[r²SCAN+rVV10] adsorbate-free Si(100) with buckled Si-Si dimers in a p(2×2) arrangement, surface Si atom (bonded to 3 Si, and to N of the adsorbate; 0.3 Å below the adsorbate-free surface's top heavy atom) beside reacted SiH(NMe2)3 (split into C4H13N2Si (on Si) and C2H6N (on Si)), surface concentration Γ = 0.85 nm⁻² (remark: other products may be lower): shortest Si–Si bond length = 2.35 Å, maximum bond distance r_max(Si–Si) = 2.41 Å, substrate–adsorbate bond distance d(Si–N) = 1.74 Å
[r²SCAN+rVV10] clean (001) face of TiSi2 in the C54 structure, surface Si atom (bonded to 2 Si and 4 Ti, and to Si of the adsorbate; 0.1 Å below the adsorbate-free surface's top heavy atom) beside reacted trisilylamine (split into H8NSi3 (on Si and Ti) and H (on Si and Ti)), surface concentration Γ = 0.64 nm⁻² (remark: the thin slab distorts; the surface is metastable, as it has a lower form; other products may be lower): shortest Si–Si bond length = 2.41 Å, maximum bond distance r_max(Si–Si) = 2.53 Å, shortest Si–Ti bond length = 2.50 Å, maximum Si–Ti bond length = 2.92 Å, Si–Si bond distance to the adsorbed species = 2.32 Å